r2SCAN run on 15R-CSi (#160) (remark: signs depend on the cell's orientation) finished: ionic contribution to the Pockels coefficient r13 = -0.27 pm/V, ionic contribution to the Pockels coefficient r33 = 0.68 pm/V, ionic contribution to the Pockels coefficient r22 = 0.07 pm/V
r2SCAN run on Li2O4SiSr (#152) (remark: signs depend on the cell's orientation) finished: ionic contribution to the Pockels coefficient r41 = -0.03 pm/V, ionic contribution to the Pockels coefficient r11 = 0.11 pm/V
r2SCAN run on Cu2S3Si (#36) (remark: signs depend on the cell's orientation) finished: ionic contribution to the Pockels coefficient r13 = 0.10 pm/V, ionic contribution to the Pockels coefficient r23 = 0.02 pm/V
r2SCAN run on Al2GeO7Sr2 (#4) (remark: signs depend on the cell's orientation) finished: ionic contribution to the Pockels coefficient r52 = 0.01 pm/V